Computed values

Cs₄ZnAs₂ [R3̄m, no. 166] by vdW-DF3-opt1 => conduction-band effective mass 0.25 m_e
CsVCl6 [F-43m] by BEEF-vdW => conduction-band effective mass 3.23 m_e
Ga₄Ta₃NbO₁₆ [C2, no. 5] by SG4 => conduction-band effective mass 1.03 m_e
Ba₂MnB₂O₆ [C2/m, no. 12] by DFT (r2SCAN) (remark: not the ground state; doubtful: two programs disagree under PBEsol) => conduction-band effective mass 1.48 m_e
Ba₂SrLaRuZnO₈ [Amm2, no. 38] by DFT (r2SCAN) (remark: doubtful) => conduction-band effective mass 1.96 m_e
SnPS₃ [R3̄, no. 148], freestanding sheet, 2 monolayers by rev-vdW-DF2 => conduction-band effective mass 0.73 m_e
AlGaPbBr₆ [R3, no. 146] by optPBE-vdW => conduction-band effective mass 0.50 m_e
chalcopyrite CdSiSb₂ by DFT (r2SCAN) => conduction-band effective mass 0.04 m_e
CsICl₆ [R3̄m, no. 166] by DFT (r2SCAN) (remark: doubtful) => conduction-band effective mass 0.83 m_e
RaI2Br2 [P1] by DFT (r2SCAN) => conduction-band effective mass 0.75 m_e
Pb3ZnSTe3 [Amm2] by HSEsol => conduction-band effective mass 0.22 m_e
Al₂GaB₃N₆ [P31m, no. 157] by DFT (LDA) => conduction-band effective mass 0.72 m_e